Computed values

W(110) with 3.5 F per nm² on its terrace, etch step *WF5 + *F → WF6(g) (the W is an adatom, and takes F from the terrace), 1.13 nm² cell
functional: RPBE//r2SCAN+rVV10
remark: not checked against measurements
energy of reaction with the products at infinite separation: 1.47 eV
energy change to the adsorbed product in its lowest-energy binding mode found: 1.15 eV
desorption energy of the gas-phase product from its most stable adsorbed configuration found: 0.33 eV